First-principles data

At the r2SCAN level, YCoGa2 [Cmmm] shows a volume of 17.9 Å³ per atom.
According to r2SCAN, K4ReN3 [C2/c] has a volume of 22.6 Å³ per atom.
According to r2SCAN, ordered In0.25Ga0.5Al0.25 [P4/mmm, #123] has a volume of 19.5 Å³ per atom.
At the r2SCAN level, Cr3Si-type Mo3Sn shows a volume of 16.5 Å³ per atom.
At the r2SCAN level, Co2Ga8Mn [Cmmm, #65] shows a volume of 16.2 Å³ per atom.
According to r2SCAN, Ba4PdIn3 [Pmm2] has a volume of 39.1 Å³ per atom.
At the r2SCAN+U level, AgF6FeZn [P-31c, #163] shows a volume of 13.8 Å³ per atom.
According to r2SCAN, Al10MgRu2 [Cmcm, #63] has a volume of 15.9 Å³ per atom.
According to r2SCAN, CuMgRhSc [F-43m, #216] has a volume of 15.9 Å³ per atom.
At the r2SCAN level, V12WGe3 [Pmmm] shows a volume of 13.5 Å³ per atom.
At the r2SCAN level, Pd2Pt3V [P2_1/m, #11] shows a volume of 14.8 Å³ per atom.
At the r2SCAN level, AuCSc2Y [P4/mmm, #123] shows a volume of 19.5 Å³ per atom.